Within DFT-PBE, Zr$_{10}$Al$_3$Sb$_3$ (P$\bar{6}$2m, hexagonal) ((0001)-plane biaxial strain: +2.4%) is found to have a lattice constant a of 8.588 Å, a lattice constant c of 5.660 Å, a density of 6.239 g/cm³, a mean distance to the nearest neighbour of 2.900 Å, a shortest distance from Sb to its first shell of neighbours of 2.969 Å and a longest distance from Sb to its first shell of neighbours of 3.388 Å.